At the DFT-LDA level, P42/nmc-phase Hf<sub>0.25</sub>Zr<sub>0.75</sub>O<sub>2</sub> whose cation sites are 6.25% Ba and whose O sites are 3.12% vacant, the vacancies compensating the dopant (relaxed lattice parameters and positions (zero stress), one Zr<sub>23</sub>Hf<sub>7</sub>Ba<sub>2</sub>O<sub>62</sub> SQS, no configurational averaging) (remark: not checked against measurements; the tetragonal cell is distorted, and is tetragonal only on average) shows a calculated band gap (counting any defect levels) of 3.83 eV.
According to HSE06 on r2SCAN+rVV10 geometries, a 180° ferroelectric domain wall lying in the (10-10) plane of wurtzite ZnO (IDB* zigzag inversion domain boundary, -2% biaxial strain perpendicular to the c axis) (remark: not checked against measurements; small changes of the gap are unreliable) has a calculated band gap (of a single domain, on the supercell's k-mesh) of 2.51 eV, a calculated band gap (with the walls, on the supercell's k-mesh) of 2.51 eV, a valence band edge relative to a single domain's of 0.04 eV and a conduction band edge relative to a single domain's of 0.04 eV.
At the GGA-PBEsol level, Mg/Ti co-substituted AlN in the layered hexagonal phase, kept flat, with cation-site fractions of 12.5% and 12.5%, respectively (relaxed lattice parameters and positions (zero stress), one Al<sub>36</sub>Mg<sub>6</sub>Ti<sub>6</sub>N<sub>48</sub> SQS, no configurational averaging) (remark: the same calculation in HSE06 missed its lab check) shows a calculated band gap (counting any defect levels) of 1.12 eV.
At the HSE06 on r2SCAN+rVV10 geometries level, the tetragonal P42/nmc phase of Hf<sub>0.5</sub>Zr<sub>0.5</sub>O<sub>2</sub> with Mo substituting on 12.5% of the cation sublattice, charge-balanced by vacancies on 6.25% of the cation sites (relaxed lattice parameters and positions (zero stress), one Zr<sub>14</sub>Hf<sub>12</sub>Mo<sub>4</sub>O<sub>64</sub> SQS, no configurational averaging) (remark: not checked against measurements; the tetragonal cell is distorted, and is tetragonal only on average) shows a calculated band gap (counting any defect levels) of 3.40 eV.
According to HSE06 on r2SCAN+rVV10 geometries, polar orthorhombic (Pca21) Hf0.5Zr0.5O2 with Ce on 6.25% of the cation sites ((111) film at -3% biaxial strain, one quasi-random Hf15Zr15Ce2O64 cell, uniform polarization reversal through the tetragonal structure) has a calculated band gap (at the transition state) of 4.29 eV.
According to HSE06 on r2SCAN+rVV10 geometries, ZrO<sub>2</sub>:Ca (Pca2₁, 3.12% cation-site substitution, 1.56% of O sites vacant for charge balance) ((001) thin film, in-plane biaxial strain +2%, one Zr<sub>31</sub>CaO<sub>63</sub> quasirandom supercell, homogeneous ferroelectric switching along the polar/spacer layer-exchange path) has a calculated band gap (at the transition state) of 5.08 eV.
According to HSE06 on r2SCAN+rVV10 geometries, Mg-substituted ZnO in the layered hexagonal phase, kept flat, with Mg at 33.3% cation-site occupancy (in-plane lattice fixed to that of wurtzite (0001) at +3% biaxial strain, one Zn<sub>32</sub>Mg<sub>16</sub>O<sub>48</sub> special quasirandom structure) (remark: this method missed its lab check) has a calculated band gap (counting any defect levels) of 3.50 eV.
At the r2SCAN+rVV10 level, monoclinic (P21/c) Hf0.5Zr0.5O2 with N on 1.56% of the anion sites and F on 1.56% of the anion sites (stress-free, one quasi-random Hf16Zr16O62NF cell) (remark: not checked against measurements) shows a calculated band gap (counting any defect levels) of 4.06 eV.
At the r2SCAN+rVV10 level, Hf<sub>0.5</sub>Zr<sub>0.5</sub>O<sub>2</sub>:(La,Ta) in the polar Pca2₁ phase, on 6.25% and 6.25% of cation sites respectively ((001) film, 0% biaxial strain, one Hf<sub>14</sub>Zr<sub>14</sub>La<sub>2</sub>Ta<sub>2</sub>O<sub>64</sub> SQS) (remark: not checked against measurements) shows a calculated band gap (counting any defect levels) of 4.12 eV.
According to HSE06 hybrid DFT, tetragonal HfO<sub>2</sub> in P42/nmc with Al at 6.25% and Ti at 3.12% of the cation sites and O vacancies at 1.56% of the O sites for charge neutrality (relaxed lattice parameters and positions (zero stress), one Hf<sub>29</sub>Al<sub>2</sub>TiO<sub>63</sub> SQS, no configurational averaging) (remark: not checked against measurements; the tetragonal cell is distorted, and is tetragonal only on average) has a calculated band gap (counting any defect levels) of 4.97 eV.
At the HSE06 on r2SCAN+rVV10 geometries level, cation-anion co-doped HfO<sub>2</sub> (Ta on 12.5% of metal sites, N on 6.25% of anion sites) in the antipolar orthorhombic Pbca phase (relaxed lattice parameters and positions (zero stress), one Hf<sub>28</sub>Ta<sub>4</sub>O<sub>60</sub>N<sub>4</sub> SQS, no configurational averaging) (remark: not checked against measurements) shows a calculated band gap (counting any defect levels) of 4.27 eV.
At the HSE06 on r2SCAN+rVV10 geometries level, layered hexagonal (held flat) GaN with Sc on 20.8% of the cation sites (stress-free, one quasi-random Ga38Sc10N48 cell) (remark: this method missed its lab check) shows a calculated band gap (counting any defect levels) of 2.75 eV.
According to HSE06 hybrid DFT, Y-Nb co-doped m-Hf<sub>0.5</sub>Zr<sub>0.5</sub>O<sub>2</sub> (P21/c), 12.5 cat% Y and 12.5 cat% Nb (relaxed lattice parameters and positions (zero stress), one Hf<sub>12</sub>Zr<sub>12</sub>Y<sub>4</sub>Nb<sub>4</sub>O<sub>64</sub> SQS, no configurational averaging) (remark: not checked against measurements) has a calculated band gap (counting any defect levels) of 4.48 eV.
At the GGA-PBEsol level, cubic zinc-blende AlN with 12.5% of the cations substituted by Mg and 12.5% by Zr (relaxed lattice parameters and positions (zero stress), one Al<sub>36</sub>Mg<sub>6</sub>Zr<sub>6</sub>N<sub>48</sub> SQS, no configurational averaging) (remark: the same calculation in HSE06 missed its lab check) shows a calculated band gap (counting any defect levels) of 2.09 eV.
According to HSE06 hybrid DFT, Y-Ta co-doped m-ZrO<sub>2</sub> (P21/c), 12.5 cat% Y and 12.5 cat% Ta (relaxed lattice parameters and positions (zero stress), one Zr<sub>24</sub>Y<sub>4</sub>Ta<sub>4</sub>O<sub>64</sub> SQS, no configurational averaging) (remark: not checked against measurements) has a calculated band gap (counting any defect levels) of 5.00 eV.
At the HSE06 on r2SCAN+rVV10 geometries level, a rutile cell of 8 TiO<sub>2</sub> formula units with substitution of 2 Ga for Ti and 2 Cl for O (lowest-energy configuration in the search, zero-stress geometry, symmetry Cm) (remark: not checked against measurements) shows a calculated band gap of 3.88 eV.
According to HSE06 hybrid DFT, ZrO<sub>2</sub>:Gd (Pca2₁, 12.5% cation-site substitution, 3.12% of O sites vacant for charge balance) (relaxed lattice parameters and positions (zero stress), one Zr<sub>28</sub>Gd<sub>4</sub>O<sub>62</sub> SQS, no configurational averaging) (remark: not checked against measurements; a more distorted form of the stress-free polar phase is lower; 4f levels left out) has a calculated band gap (counting any defect levels) of 5.11 eV.
At the HSE06 on r2SCAN+rVV10 geometries level, vacancy-compensated La-doped Hf<sub>0.5</sub>Zr<sub>0.5</sub>O<sub>2</sub> (monoclinic, P21/c) with 6.25% La on cation sites and 1.56% vacancies on O sites (coherent with the (111) plane of the polar phase at 0% biaxial strain, in its own most stable orientation, one SQS supercell (Hf<sub>15</sub>Zr<sub>15</sub>La<sub>2</sub>O<sub>63</sub>)) (remark: not checked against measurements; the monoclinic phase is strongly distorted) shows a calculated band gap (counting any defect levels) of 4.96 eV.
At the r2SCAN+rVV10 level, oxygen-deficient wurtzite Zn<sub>0.67</sub>Mg<sub>0.33</sub>O (2.08% of O sites vacant, no charge compensation) (relaxed lattice parameters and positions (zero stress), one Zn<sub>32</sub>Mg<sub>16</sub>O<sub>47</sub> SQS, no configurational averaging) (remark: the same calculation in HSE06 missed its lab check) shows a calculated band gap (counting any defect levels) of 2.09 eV.
According to HSE06 hybrid DFT, vacancy-compensated Mg-doped ZrO<sub>2</sub> (monoclinic, P21/c) with 6.25% Mg on cation sites and 3.12% vacancies on O sites (relaxed lattice parameters and positions (zero stress), one Zr<sub>30</sub>Mg<sub>2</sub>O<sub>62</sub> SQS, no configurational averaging) (remark: not checked against measurements) has a calculated band gap (counting any defect levels) of 5.21 eV.
According to DFT-LDA, wurtzite-type AlN with gallium substituted on 50% of the cation sites (relaxed lattice parameters and positions (zero stress), one Al<sub>24</sub>Ga<sub>24</sub>N<sub>48</sub> SQS, no configurational averaging) (remark: the same calculation in HSE06 missed its lab check) has a calculated band gap (counting any defect levels) of 3.19 eV.
According to DFT-LDA, wurtzite-structure AlN containing 16.7 at.% indium and 16.7 at.% yttrium relative to total cations (relaxed lattice parameters and positions (zero stress), one Al<sub>32</sub>In<sub>8</sub>Y<sub>8</sub>N<sub>48</sub> SQS, no configurational averaging) (remark: the same calculation in HSE06 missed its lab check) has a calculated band gap (counting any defect levels) of 2.33 eV.
At the HSE06 on r2SCAN+rVV10 geometries level, zinc blende Al0.75Sc0.25N with Si on 6.25% of the cation sites and compensating vacancies on 2.08% of the cation sites (stress-free, one quasi-random Al32Sc12Si3N48 cell) (remark: this method missed its lab check) shows a calculated band gap (counting any defect levels) of 3.03 eV.
At the HSE06 hybrid DFT level, HfO<sub>2</sub> in the P21/c phase with Ce/(total cations) = 12.5% and the dopants filling adjacent cation sheets one at a time perpendicular to the polar cell's a axis (Hf<sub>28</sub>Ce<sub>4</sub>O<sub>64</sub> supercell, zero stress) (remark: not checked against measurements) shows a calculated band gap (counting any defect levels) of 4.01 eV.
According to HSE06 on r2SCAN+rVV10 geometries, the antipolar Pbca phase of Hf<sub>0.5</sub>Zr<sub>0.5</sub>O<sub>2</sub> with Ca substituted on 9.38% of the cation sites and 4.69% of the O sites vacant for charge compensation (relaxed lattice parameters and positions (zero stress), one Zr<sub>15</sub>Hf<sub>14</sub>Ca<sub>3</sub>O<sub>61</sub> SQS, no configurational averaging) (remark: not checked against measurements) has a calculated band gap (counting any defect levels) of 5.34 eV.
At the HSE06 on r2SCAN+rVV10 geometries level, an α-PbO<sub>2</sub>-type TiO<sub>2</sub> supercell of 8 formula units with 1 Ti replaced by Gd and another 1 by Ta (energetically preferred among sampled configurations, mechanically free, P1 structure) (remark: not checked against measurements; the α-PbO2-type cell is partly reconstructed; the α-PbO2-type cell's phonons weren't tested; 4f levels left out) shows a calculated band gap of 4.33 eV.
According to DFT-LDA, wurtzite-structure AlN containing 16.7 at.% zinc and 16.7 at.% titanium relative to total cations ((0001) film, -2% biaxial strain, one Al<sub>32</sub>Zn<sub>8</sub>Ti<sub>8</sub>N<sub>48</sub> SQS) (remark: the same calculation in HSE06 missed its lab check) has a calculated band gap (counting any defect levels) of 1.19 eV.
According to GGA-PBEsol, TiO<sub>2</sub> (structure type: anatase) (pseudomorphic (100) layer, biaxial strain ε<sub>∥</sub> = -2%, Imma) (remark: not checked against measurements) has a calculated band gap of 2.10 eV.
According to HSE06 on r2SCAN+rVV10 geometries, vacancy-compensated Mg-doped ZrO<sub>2</sub> (monoclinic, P21/c) with 6.25% Mg on cation sites and 3.12% vacancies on O sites (coherent with the (001) plane of the polar phase at 0% biaxial strain, in its own most stable orientation, one SQS supercell (Zr<sub>30</sub>Mg<sub>2</sub>O<sub>62</sub>)) (remark: not checked against measurements) has a calculated band gap (counting any defect levels) of 5.18 eV.
According to HSE06 on r2SCAN+rVV10 geometries, orthorhombic Pca2_1 HfO<sub>2</sub> with Gd and Ce on 6.25% and 3.12% of the cation sites and compensating V_O on 1.56% of the O sites (stress-free boundary conditions, one quasirandom Hf<sub>29</sub>Gd<sub>2</sub>CeO<sub>63</sub> simulation cell, whole-cell polarization switching that swaps polar and spacer layers) (remark: another path to the same state is lower; 4f levels left out) has a calculated band gap (at the transition state) of 3.72 eV.
According to HSE06 on r2SCAN+rVV10 geometries, brookite SnO2 (stress-free, space group Pbca) (remark: not checked against measurements; the brookite cell's phonons weren't tested) has a calculated band gap of 3.15 eV.
At the HSE06 on r2SCAN+rVV10 geometries level, polar orthorhombic (Pca21) Hf0.5Zr0.5O2 with Sc on 12.5% of the cation sites and compensating vacancies on 3.12% of the O sites (stress-free, one quasi-random Hf14Zr14Sc4O62 cell, uniform polarization reversal with the polar and spacer layers swapping roles) shows a calculated band gap (at the transition state) of 5.38 eV.